Computed values

Ta(cyclo[CCHCHCHCH])(CO)4 adsorbed on N-terminated ε-TaN(10-11) was studied in r²SCAN+rVV10//rev-vdW-DF2 (remark: the same calculation in rev-vdW-DF2 missed its lab check; an adsorbate's ring lies on the surface, and has nearly left its metal; some starts fell apart, so it may be short-lived), where its formation energy relative to Ta(s), CH4(g), H2O(g) and H2(g) equals 10.00 eV.

extra H atom at an interstitial site near the amorphous Al2O3/amorphous SiO2 interface (distance to interface 1 = 1.5 Å, in a-Al2O3, CN(O) = 1 at q = +1, CN(Al) = 2 at q = -1, EF - E_VBM(a-Al2O3) = 0, μ referenced to H2 molecules) was studied in r2SCAN meta-GGA (remark: one site in one model; its depth differs with its charge; not checked against measurements), where its formation energy of the +1 charge state equals -2.25 eV and its formation energy of the -1 charge state equals 3.60 eV.

Within DD-PBE0, interstitial oxygen in amorphous indium gallium zinc oxide (In:Ga:Zn = 2:1:2) (at a site where it rests at charge 0 as a peroxide ion, with O bonded to Ga at 1.97 Å, In at 2.24 Å, and O bonded to Zn at 1.98 Å, Zn at 2.00 Å, Zn at 2.43 Å, Fermi level at the conduction band minimum, against ½O2) (remark: a learned potential made the glass; not checked against measurements, and a related check on crystals missed; one site in one model; a lower form exists) is found to have an energy required to form the defect in charge state -2 of -1.58 eV.

Ni(PF3)2 adspecies on the Al termination of NiAl(100) was studied in RPBE//rev-vdW-DF2 (remark: the same calculation in rev-vdW-DF2 missed its lab check), where its formation energy relative to Ni(s), HF(g), PH3(g) and H2(g) equals -4.30 eV.

Within r²SCAN+rVV10//rev-vdW-DF2, SiH3 on Pt(111) (remark: the same calculation in rev-vdW-DF2 missed its lab check) is found to have a ΔE_form (ref. SiH4(g) and H2(g)) of -1.43 eV.

SiH3SiH2* on iPr-amd-precovered Si-terminated CoSi2(111) (1.3 iPr-amd per nm²) (1.49 nm² cell, iPr-amd: N,N'-diisopropylacetamidinate) was studied in RPBE//rev-vdW-DF2 (remark: the same calculation in rev-vdW-DF2 missed its lab check on clean surfaces), where its ΔE_form (ref. SiH4(g) and H2(g)) equals 0.65 eV.

amorphous indium zinc oxide (1:1 In:Zn) with one O replaced by Cl (relative to half a molecule each of Cl2 and O2, electron chemical potential at the CBM, O site originally bonded to In at 2.08, 2.12 and 2.15 Å) was studied in r2SCAN meta-GGA (remark: a learned potential made the glass; not checked against measurements; one site in one model; may include the glass's own relaxation; includes a lasting rearrangement of the glass), where its energy required to form the defect in charge state +1 equals 0.68 eV.

a chemisorbed N atom on cyclopentadienyl-modified Rh(111) (1.9 ligands/nm²) (surface cell area 1.57 nm²) was studied in optB88-vdW//rev-vdW-DF2 (remark: the same calculation in rev-vdW-DF2 missed its lab check on clean surfaces), where its ΔE_form (ref. NH3(g) and H2(g)) equals 0.36 eV.

Within r²SCAN+rVV10//rev-vdW-DF2, Ru(C6H6)* on CsCl-structured RuSi(110), Ru/Si-terminated, precovered with 14.4 Si nm⁻² (surface cell area 0.97 nm²) (remark: the same calculation in rev-vdW-DF2 missed its lab check on clean surfaces; the surface itself rearranges) is found to have a formation energy with Ru(s), CH4(g) and H2(g) as reference states of 6.06 eV and a shift in adsorption energy vs. the clean surface (positive if weaker) of -0.38 eV.

CH3O adspecies on the Al termination of Ni2Al3(10-11) was studied in RPBE//rev-vdW-DF2 (remark: the same calculation in rev-vdW-DF2 missed its lab check), where its formation energy relative to CH4(g), H2O(g) and H2(g) equals -0.22 eV.

Within HISS, O interstitial near the Si(001) interface with Al2O3 (1.9 Å into the Si from interface 2, the lower (001) face of Si against Al2O3, bonded to 2 Si at charge 0, bonded to 2 Si at charge -2, Fermi level at the VBM of Si, against O2 molecules) (remark: one site in one model; its rebonding leaves an atom further out short of a bond; its depth differs with its charge; not checked against measurements) is found to have a formation energy of the -1 charge state of -1.99 eV.

Within optB88-vdW//rev-vdW-DF2, SiH3SiH2(ads) on Si-terminated t-MoSi2(112) (Cl precoverage = 4.8 nm⁻²) (surface cell area 1.24 nm²) (remark: the same calculation in rev-vdW-DF2 missed its lab check on clean surfaces; the surface itself rearranges; the layer rearranges into a higher form than its reference, and a lower one may exist) is found to have a ΔE_form (ref. SiH4(g) and H2(g)) of -0.45 eV and a shift in adsorption energy vs. the clean surface (positive if weaker) of 0.49 eV.

Within r²SCAN+rVV10//rev-vdW-DF2, AlH3I on the Al-terminated (110) surface of D0₂₃ ZrAl3 (remark: the same calculation in rev-vdW-DF2 missed its lab check) is found to have a formation energy with Al(s), HI(g) and H2(g) as reference states of -2.62 eV.

Within HSE06 (relaxed in HSE06), the O-site F dopant in a-InGaZnO4 (O site, pre-defect bonds 1.89/1.89 Å to Ga and 2.20 Å to In, EF = EC, vs. ½F2 and ½O2) (remark: a learned potential made the glass; not checked against measurements; one site in one model; includes a lasting rearrangement of the glass) is found to have an energy required to form the defect in charge state +1 of -0.99 eV.

Within r2SCAN meta-GGA, a C vacancy near the interface of SiO2 on 4H-SiC(1-100) (0.2 Å into the 4H-SiC from interface 1, at a site bonded to 1 O + 3 Si, Fermi level at the VBM of 4H-SiC, against graphite) (remark: one site in one model; the defect moves or rebonds away from this site; its rebonding leaves an atom further out short of a bond; not converged with the cell's size; not checked against measurements) is found to have a formation energy of the -2 charge state of 4.41 eV.

Within HISS, a Si vacancy near the interface of nitrided SiO2 on Si(110) (interface 1, 2.7 Å deep in Si, site with Si coordination number 4, μe at the VBM of Si, Si as the atomic reservoir) (remark: one site in one model; a nearby site is lower; a lower state of another sort isn't counted; includes a wider rearrangement of the stack; its rebonding leaves an atom further out short of a bond; not converged with the cell's size; not checked against measurements) is found to have a formation energy of the +2 charge state of 2.70 eV and a formation energy of the +1 charge state of 2.70 eV.

Within r2SCAN meta-GGA, O interstitial in an amorphous In-Ga mixed oxide (In:Ga = 3:1 by moles of metal) (site hosting a peroxo group at defect charge 0, one O neighboring Ga at 2.04 Å and In at 2.14 Å, its partner three In at 2.16, 2.32 and 2.40 Å, Fermi level at the bottom of the conduction band, with respect to 1/2 O2) (remark: a learned potential made the glass; not checked against measurements, and a related check on crystals missed; one site in one model; includes a lasting rearrangement of the glass) is found to have an energy required to form the defect in charge state -2 of -0.09 eV.

SiH3 adsorbed on Mo(110) already carrying 6.2 I adatoms per square nanometre (surface cell area 1.12 nm²) was studied in r²SCAN+rVV10//rev-vdW-DF2 (remark: the same calculation in rev-vdW-DF2 missed its lab check on clean surfaces; an adsorbed state may be short-lived), where its ΔE_form (ref. SiH4(g) and H2(g)) equals -0.86 eV and its shift in adsorption energy vs. the clean surface (positive if weaker) equals 1.50 eV.

Within RPBE//rev-vdW-DF2, atomic Al adsorbed on Al/Co-terminated CoAl(110) precovered with 6.6 O per nm² (surface cell area 0.91 nm²) (remark: the same calculation in rev-vdW-DF2 missed its lab check on clean surfaces) is found to have a formation energy relative to Al(s) of -0.68 eV and a shift in adsorption energy vs. the clean surface (positive if weaker) of -0.34 eV.

Within optB88-vdW//rev-vdW-DF2, CH3CH2O adsorbed on Ru(0001) with a precoverage of 2.0 CH2CHCHCH2 nm⁻² (surface cell area 1.02 nm²) (remark: the same calculation in rev-vdW-DF2 missed its lab check on clean surfaces) is found to have a formation energy relative to CH4(g), H2O(g) and H2(g) of 0.73 eV and a shift in adsorption energy vs. the clean surface (positive if weaker) of 0.11 eV.

Within r2SCAN meta-GGA, an O vacancy near the interface of Al2O3 on As-terminated GaAs(001) (2.2 Å into the amorphous Al2O3 from interface 1, the upper As-terminated (001) face of GaAs against Al2O3, at a site bonded to 4 Al, Fermi level at the VBM of GaAs, against O2 molecules) (remark: one site in one model; includes a wider rearrangement of the stack; not checked against measurements) is found to have a formation energy of the +1 charge state of 6.23 eV.

Within HSE06 hybrid DFT, H interstitial near the Ge(001) interface with Al2O3 (0.5 Å into the amorphous Al2O3 from interface 2, the lower (001) face of Ge against Al2O3, bonded to 1 O at charge +1, bonded to 1 O at charge -1, Fermi level at the VBM of Ge, against H2 molecules) (remark: one site in one model; the H stays a proton, with its electrons on the stack's own atoms; not converged with the cell's size; not checked against measurements) is found to have a formation energy of the -1 charge state of 0.45 eV.

Within HISS, a germanium vacancy (V_Ge) in the vicinity of the Ge(001)-HfO2 interface (interface 1 (upper (001) face of Ge, against HfO2), 3.2 Å into the Ge, site coordinated by 4 Ge, EF at VBM of Ge, Ge reference) (remark: one site in one model; includes a wider rearrangement of the stack; not converged with the cell's size; not checked against measurements) is found to have a formation energy of the -1 charge state of 2.52 eV.

Within RPBE//rev-vdW-DF2, single H atom on RhAl(110) (Al/Rh termination) with 3.0 preadsorbed AlCl per nm² (surface cell area 1.01 nm²) (remark: the same calculation in rev-vdW-DF2 missed its lab check on clean surfaces; the search may have missed a lower arrangement of the layer) is found to have a reaction energy of formation from gaseous H2 of -0.28 eV and a shift in adsorption energy vs. the clean surface (positive if weaker) of 0.08 eV.